Simulation summary

Al$_{2}$O$_{3}$ in R$\bar{3}$c, cleavage along the (11$\bar{2}$0) plane, corundum structure, cleaved between layers 0.54 Å apart, both surfaces O-terminated; r²SCAN; decohesion energy without relaxation at a separation of 0.15 Å beyond the equilibrium interplanar spacing: 0.268 J m⁻²; decohesion energy without relaxation at a separation of 0.3 Å beyond the equilibrium interplanar spacing: 0.870 J m⁻²; decohesion energy without relaxation at a separation of 0.45 Å beyond the equilibrium interplanar spacing: 1.597 J m⁻²; decohesion energy without relaxation at a separation of 0.6 Å beyond the equilibrium interplanar spacing: 2.330 J m⁻²; decohesion energy without relaxation at a separation of 0.8 Å beyond the equilibrium interplanar spacing: 3.213 J m⁻²; decohesion energy without relaxation at a separation of 1.05 Å beyond the equilibrium interplanar spacing: 4.095 J m⁻²
the gas-phase dissociative ionization e⁻ + SiMe2(NEtMe) → SiMe(NEtMe)⁺ + CH3 + 2 e⁻; CCSD(T)//ωB97X-D3(BJ) (remark: not checked against measurements); thermochemical reaction threshold ΔE(0 K): 9.50 eV